DFT results

According to DD-PBE0 on HSE06 geometries, the Mg–vacancy complex (Mg_Si–V_Si) in 4H-SiC (4H host, spin-3/2 pair with charge +1 on two quasi-cubic silicon sites, roughly C1 symmetry) (remark: a state with opposed spins is lower; the ground state is unsure) has a N↑ − N↓ summed over all C atoms of 2.77 electrons, a N↑ − N↓ summed over all Mg atoms of 0.05 electrons and a N↑ − N↓ summed over all Si atoms of 0.18 electrons.

At the DD-PBE0 on HSE06 geometries level, C on Si's site next to Pt on Si's site in diamond cubic Si [Fd-3m] (charge -1, spin 1/2, about Cs symmetry) shows a N↑ − N↓ summed over all C atoms of 0.02 electrons, a N↑ − N↓ summed over all Pt atoms of 0.22 electrons and a N↑ − N↓ summed over all Si atoms of 0.76 electrons.

At the PBEsol on HSE06 geometries level, the C–vacancy complex (C_N–V_N) in β-Si3N4 (q = -1, S = 1/2, at the N site with 3 Si neighbors (avg. 1.73 Å) and the N site with 3 Si neighbors (avg. 1.74 Å), approximately Cs symmetry) shows a N↑ − N↓ summed over all C atoms of 0.01 electrons, a N↑ − N↓ summed over all N atoms of 0.31 electrons and a N↑ − N↓ summed over all Si atoms of 0.69 electrons.

At the DD-PBE0 on HSE06 geometries level, C on O's site next to Sn on Si's site in alpha-quartz SiO2 [P3221] (charge +1, spin 1/2, about C1 symmetry) (remark: this charge is never the stable one) shows a N↑ − N↓ summed over all C atoms of 0.75 electrons, a N↑ − N↓ summed over all O atoms of 0.20 electrons, a N↑ − N↓ summed over all Si atoms of 0.04 electrons and a N↑ − N↓ summed over all Sn atoms of 0.02 electrons.